Computed values

formula & symmetry & case & method & magnitude of the slip vector [Å] \\
\hline
ruthenium metal & P6₃/mmc & shear displacement of 1/3[1-100] across the (0001) slip plane, εzz = −3% (z ∥ plane normal), enthalpy at the corresponding fixed σzz & DFT-r2SCAN & 1.561 \\
aluminum oxide & R-3c & shear displacement of 1/3[20-2-1] across the (01-12) slip plane, slip between atomic layers separated by 1.35 Å & DFT-r2SCAN & 6.998 \\